Simulation summary

crystal; symmetry; case; method; remark; substitutional energy [eV]
enargite-type Cu3PSe4; -; point defect Sn_{Se} (site 2 of 3), 1 in 16; optB86b-vdW; doubtful: it includes the strain energy of another functional's geometry; 1.14
ordered AgBS1.5Se0.5; C2; point defect Te_{S} (site 2 of 2), 1 in 12; mBEEF; doubtful: it includes the strain energy of another functional's geometry; 1.17
Ti4Ni3; R-3; W substituting for Ti (site 1 of 3), 1 in 16; DFT (LDA); doubtful: it includes the strain energy of another functional's geometry; -0.30
D022 NbAl3; -; point defect Hg_{Al} (site 2 of 2), 1 in 27; rMS-RPBEl; doubtful: it includes the strain energy of another functional's geometry; 0.92
AlN; F-43m; Cr substituting for Al, 1 in 27; DFT-r2SCAN; -; 3.50
Mg3TiZn8; P3m1; point defect In_{Mg} (next to 4 Mg and 12 Zn), 1 in 9; r2SCAN+SOC; doubtful: it includes the strain energy of another functional's geometry; 0.43
PdSnSe3; C2/m; Al substituting for Pd, 1 in 6; DFT (LDA); doubtful: it includes the strain energy of another functional's geometry; -0.42
Sc3FeC3; Cmcm; point defect Pt_{Fe}, 1 in 4; DFT-PBEsol; -; 0.29
C11b Cr2Al; I4/mmm; point defect Cu_{Cr}, 1 in 18; DFT-HSE06; -; -0.43
tetragonal LaVO4; I41/amd; Na substituting for V, 1 in 6; DFT-r2SCAN; doubtful: two programs disagree under PBEsol; 9.87
Ir3Zn; I4/mmm; Ag substituting for Zn, 1 in 8; DFT-PBEsol; -; 1.64
Sc4Ga3Si; Pmm2; point defect Ge_{Si}, 1 in 4; PET-OMat-S (machine-learned potential); -; -0.12
Ga2Te5; I4/m; point defect Hg_{Ga}, 1 in 16; PET-OMat-S (machine-learned potential); -; 0.86
InGa3Se2S2; P-3m1; Al substituting for Ga (next to 1 Ga and 3 Se), 1 in 18; SevenNet-0+D3(BJ) (machine-learned potential); -; -0.22
SrAuBi; P6_3/mmc; point defect Se_{Bi}, 1 in 8; MACE-MPA-0 (machine-learned potential); -; -0.76
MoPtNi2; Pnma; point defect Al_{Pt}, 1 in 8; DFT-r2SCAN; -; 0.13
Zr2Co; I4/mcm; point defect Hf_{Zr}, 1 in 16; DFT-HSE06; -; -0.04
orthorhombic PtSi; Pnma; W substituting for Pt, 1 in 16; DFT-r2SCAN; -; 1.35
Ca4IrO6; R-3c; point defect S_{O}, 1 in 24; SevenNet-l3i5+D3(BJ) (machine-learned potential); -; 2.58
HfCoSi; Pnma; point defect Ag_{Hf}, 1 in 8; vdW-DF-C09; doubtful: it includes the strain energy of another functional's geometry; 2.62
RuTlF6; R-3; point defect Ti_{Ru}, 1 in 4; MS0; doubtful: it includes the strain energy of another functional's geometry; -6.52
BiNiF6; R-3; point defect Mn_{Ni}, 1 in 4; DFT-PBEsol; -; -3.73
ScRuGa3; Pm-3m; Cd substituting for Ga (14-fold site), 1 in 18; DFT-HSE06; -; 0.36
V2TiMoS8; Pmm2; point defect Pb_{V} (site 2 of 2), 1 in 4; DFT (LDA); doubtful: it includes the strain energy of another functional's geometry; 5.93